DFT results

| Compound | System | Theory | Remark | Calculated energy band gap (counting any defect levels) [eV] |
|---|---|---|---|---|
| monoclinic P21/c Hf0.5Zr0.5O2 with 3.12% cation-site Zn doping and 1.56% of O sites vacant for charge compensation | clamped to the polar phase's (111) plane at -2% biaxial strain, in its own lowest orientation, one quasi-random Zr16Hf15ZnO63 cell | HSE06 on r2SCAN+rVV10 geometries | not checked against measurements; the monoclinic phase is strongly distorted | 5.41 |